At the PBE0-D3(BJ) level, the gas-phase reaction SeCl → Se + Cl shows a Se-L bond length in the reactant (L = leaving ligand, bound through Cl) of 2.117 Å, a sum of Wiberg-Mayer bond orders to the leaving ligand of 1.16, a compliance-based force constant of the bond that breaks of 298 N/m, a Bader charge of the leaving ligand in the reactant of -0.30 e and an unrelaxed electronic dissociation energy of 278 kJ/mol.